Simulation summary

formula	symmetry	case	method	result
orthorhombic LuAlLa6O2	#51	-	r2SCAN+D3(BJ)	density of states within about 0.4 eV of the Fermi level 0.815 states/eV per atom
tetragonal Ti2Nb2MoNi	#99	-	HSE06 hybrid DFT	density of states within about 0.4 eV of the Fermi level 0.776 states/eV per atom; energy of mixing from Ti4MoNi and Nb4MoNi in the P4/mmm structure -30.49 meV/atom
hexagonal Ni3C	#182	Cu_Ni defect, 1 in 18	DFT-LDA	density of states within about 0.4 eV of the Fermi level 0.643 states/eV per atom
Cu2GeTe3	Cc	Pb substituting for Ge, 1 in 6	WC	density of states within about 0.4 eV of the Fermi level 0.303 states/eV per atom
tetragonal PdCr2Te4	#141	Ni_Cr defect, 1 in 8	BLYP	density of states within about 0.4 eV of the Fermi level 0.479 states/eV per atom; spin polarisation near the Fermi level 13.23 %; net spin moment of the cell 18.49 μB; largest spin moment on one atom 3.102 μB
rhombohedral Ca2RuZn3	#166	Na_Ca defect, 1 in 8	HSE06 hybrid DFT	density of states within about 0.4 eV of the Fermi level 0.350 states/eV per atom
monoclinic LaY2ScP4	#10	neutral Sc_i defect, 32-atom cell	r2SCAN+SOC	density of states within about 0.4 eV of the Fermi level 0.246 states/eV per atom
U2SbN2	P-3m1	Se substituting for Sb, 1 in 6	DFT (PBEsol)	density of states within about 0.4 eV of the Fermi level 1.766 states/eV per atom; spin polarisation near the Fermi level 62.10 %; net spin moment of the cell 17.97 μB; largest spin moment on one atom 1.194 μB
orthorhombic Sr3Zn2Sn2	#71	-	optB86b-vdW	density of states within about 0.4 eV of the Fermi level 0.513 states/eV per atom
tetragonal Pd5CuAs	#123	-	r2SCAN+D3(BJ)-ATM	density of states within about 0.4 eV of the Fermi level 0.556 states/eV per atom
rhombohedral SnSbAs2	#160	-	rVV10	density of states within about 0.4 eV of the Fermi level 0.473 states/eV per atom
tetragonal Ir5Sn7	#107	Pt_Ir defect (9-fold site), 1 in 15	DFT-LDA	density of states within about 0.4 eV of the Fermi level 0.377 states/eV per atom